Simulation summary

According to r²SCAN, TcPt3 (I4/mmm) has a real part of the dielectric function at 633 nm of -26 and an ε″(633 nm) of 39.
At the r²SCAN level, BaAu (Fm-3m) shows a real part of the dielectric function at 633 nm of -14 and an ε″(633 nm) of 7.7.
According to r²SCAN, AuAsSe (P1) has a real part of the dielectric function at 633 nm of 4.5 and an ε″(633 nm) of 8.4.
At the r²SCAN level, CrFeRh₂ (I-4m2) shows a real part of the dielectric function at 633 nm of -4.0 and an ε″(633 nm) of 38.
According to r²SCAN, Sr₂Ca (I4/mmm) has a real part of the dielectric function at 633 nm of -9.0 and an ε″(633 nm) of 5.0.
At the r²SCAN level, Sc₄Rh₂Zn (R-3m) shows a real part of the dielectric function at 633 nm of -2.7 and an ε″(633 nm) of 13.
According to r²SCAN, Ni₇Ge₈ (P2/m) has a real part of the dielectric function at 633 nm of -2.2 and an ε″(633 nm) of 23.
At the r²SCAN level, Y₃InO (P6₃/mmc) shows a real part of the dielectric function at 633 nm of 0.95 and an ε″(633 nm) of 12.
According to r²SCAN, BaSrCa2Ag4 (R-3m) has a real part of the dielectric function at 633 nm of 0.79 and an ε″(633 nm) of 8.3.
At the r²SCAN level, Y2Mg3Ru2 (C2/m) shows a real part of the dielectric function at 633 nm of -3.1 and an ε″(633 nm) of 20.
According to r2SCAN+rVV10, Ba2RhGa (R3m) has a real part of the dielectric function at 633 nm of -0.68 and an ε″(633 nm) of 11.
At the r²SCAN level, YAuAl₃ (I4mm) shows a real part of the dielectric function at 633 nm of -1.7 and an ε″(633 nm) of 27.
According to r²SCAN, Ag3AuZn3 (Cmmm) has a real part of the dielectric function at 633 nm of -20 and an ε″(633 nm) of 12.
At the r²SCAN level, Cr2MnRu (P4mm) shows a real part of the dielectric function at 633 nm of 15 and an ε″(633 nm) of 26.
At the r²SCAN level, ZrCrAl₅ (P4/mmm) shows a real part of the dielectric function at 633 nm of 3.1 and an ε″(633 nm) of 17.
According to r²SCAN, Hf3NbRu2 (P4/mmm) has a real part of the dielectric function at 633 nm of -0.20 and an ε″(633 nm) of 25.
At the r²SCAN level, La₆AgGa₅ (Immm) shows a real part of the dielectric function at 633 nm of -4.7 and an ε″(633 nm) of 23.
At the r²SCAN level, YHfGa6 (P4/mmm) shows a real part of the dielectric function at 633 nm of -6.6 and an ε″(633 nm) of 30.
According to r²SCAN, Ca5Rh2Au (I4/mcm) has a real part of the dielectric function at 633 nm of -3.4 and an ε″(633 nm) of 15.
At the r²SCAN level, La₂FeRu₃ (R-3m) shows a real part of the dielectric function at 633 nm of -8.6 and an ε″(633 nm) of 26.
According to r²SCAN, Pt₂HfSn (Cmcm) has a real part of the dielectric function at 633 nm of 2.7 and an ε″(633 nm) of 22.
At the r²SCAN level, Ta7Mo5 (Cmmm) shows a real part of the dielectric function at 633 nm of -0.84 and an ε″(633 nm) of 22.
According to r²SCAN, La2Ni4Ge3Si (P-4m2) has a real part of the dielectric function at 633 nm of 0.45 and an ε″(633 nm) of 12.
At the r²SCAN level, Pd₃GeSe (Pmc2₁) shows a real part of the dielectric function at 633 nm of -0.68 and an ε″(633 nm) of 18.
According to r²SCAN, Sc₄NiCu₂Al (R-3m) has a real part of the dielectric function at 633 nm of 0.79 and an ε″(633 nm) of 12.
At the r²SCAN level, Mg3Ti2TaN6 (C2/m) shows a real part of the dielectric function at 633 nm of 7.5 and an ε″(633 nm) of 0.43.
According to r²SCAN, ZrAl₅ (Cmmm) has a real part of the dielectric function at 633 nm of -2.9 and an ε″(633 nm) of 28.
At the r²SCAN level, Sr₂PdGa₃ (Pmm2) shows a real part of the dielectric function at 633 nm of -5.8 and an ε″(633 nm) of 14.
According to r²SCAN, TaAlB (Cmcm) has a real part of the dielectric function at 633 nm of 12 and an ε″(633 nm) of 11.
At the r²SCAN level, Zr₃Pd₂Ga₄ (C2/m) shows a real part of the dielectric function at 633 nm of 3.4 and an ε″(633 nm) of 18.
At the r²SCAN level, LaNb₂N₃ (Immm) shows a real part of the dielectric function at 633 nm of 2.4 and an ε″(633 nm) of 17.
According to r²SCAN, Sc₃SiN (Pm-3m) has a real part of the dielectric function at 633 nm of -1.7 and an ε″(633 nm) of 8.2.